First-principles data

As2O3 (P21) was studied in the RPA on formation and cohesion (on r²SCAN's orbitals), where its cohesive energy E_coh from ACFDT-RPA equals 3.95 eV atom⁻¹ and its RPA energy of formation ΔEf equals -1.35 eV atom⁻¹. Experimentally, As2O3 (phase not stated) has a formation enthalpy of -157 kcal/mol (298 K). Experimentally, As4O6 (arsenolite, Fd-3m) has a cohesive energy of 4.1007 eV per atom (0 K).
Bi2FeGaO6 (R3) was studied in HSE06, where its calculated direct gap Eg^dir equals 3.57 eV, its mass density equals 8.54 g/cm^3 and its decomposition energy ΔEd (compound minus competing phases) equals 58 meV/atom.
Within r2SCAN, Ti5TaCo4 (P4/mmm) (remark: the magnetic order is undecided) is found to have a maximum local magnetic moment of 1.41 μ_B, a Js of 0.27 T, a spin polarization ratio at the Fermi energy (absolute value) of 31 % and an E(lowest non-FM order) − E(FM) of 2 meV per magnetic atom.
Within the RPA on a reaction (on r²SCAN's orbitals), YPtSb (F-43m) is found to have a ΔE_rxn (RPA) for Sb(s) release of 1.22 eV per Sb atom.
The (10-1) facet of K2ZrGe2O7 (C2/c) was studied in r2SCAN, where its IP equals 5.64 eV.
The (010) surface of Hf3ZnO (Cmcm) was studied in r2SCAN, where its vacuum work function equals 3.61 eV.
Within r2SCAN, Ag4HgGe2S7 (Cc) is found to have a calculated energy band gap of 0.92 eV.
LaCeN2 (R-3m) was studied in r2SCAN, where its K0 equals 120 GPa.
In2GeSe (I-42d) was studied in HSE06, where its E_f equals -0.30 eV atom⁻¹.
CaGeTe2 (Pm) was studied in r2SCAN, where its mass density equals 4.89 g/cm^3, its decomposition energy ΔEd (compound minus competing phases) equals 46 meV/atom and its cohesive energy equals 3.58 eV atom⁻¹.
ZnBe3Te4 (P-43m) was studied in G0W0 with spin-orbit coupling, where its calculated energy band gap equals 2.87 eV.
Within diffusion Monte Carlo on cohesion (with LDA's fixed nodes), Nowotny–Juza LiZnN is found to have a DMC atomization energy per atom of 3.01 eV atom⁻¹.
α-Sr3(PO4)2 (R-3m) was studied in r2SCAN, where its calculated energy band gap equals 6.45 eV.
Within diffusion Monte Carlo on cohesion (with LDA's fixed nodes, against r²SCAN), BeAl2SiN4 (Pmn21) is found to have a DMC correction to the cohesive energy of -0.02 eV atom⁻¹.
Mn8Al (Fmmm) was studied in r2SCAN, where its shear modulus G equals 59 GPa and its Young's modulus (Y) equals 143 GPa.
CaBeO2 (I-42d) was studied in G₀W₀@r²SCAN, where its calculated difference between the direct and fundamental G0W0 band gaps without excitonic effects equals 0.00 eV.
Within r2SCAN, YFeSi3 (I4mm) is found to have a mass density of 4.86 g/cm^3, a decomposition energy ΔEd (compound minus competing phases) of 51 meV/atom, a cohesive energy of 5.04 eV atom⁻¹ and a DOS at EF of 0.38 per eV per atom.
LiAlSe2 (Pna21) was studied in r2SCAN, where its K0 equals 40 GPa.
SrAl2Sb2O7 (R-3) was studied in diffusion Monte Carlo on cohesion (with LDA's fixed nodes), where its DMC atomization energy per atom equals 5.34 eV atom⁻¹.
BaS3 (P-421m) was studied in diffusion Monte Carlo on cohesion (with LDA's fixed nodes), where its DMC atomization energy per atom equals 3.90 eV atom⁻¹.
RbCuO (I4/mmm) was studied in r2SCAN, where its shear modulus G equals 12 GPa and its Young's modulus (Y) equals 33 GPa.
Within PBEsol, LiFeAlH6 (P63) is found to have a calculated energy band gap of 1.34 eV.
Within AFQMC on cohesion (against r²SCAN), NaSi2N3 (Cmc21) is found to have an auxiliary-field quantum Monte Carlo correction to the cohesive energy of 0.06 eV atom⁻¹.
Th4NSe3 (Cmmm) was studied in derived from the RPA on the volume (on r²SCAN's orbitals), where its volumetric thorium density ρ_Th (RPA) equals 8.04 g/cm^3.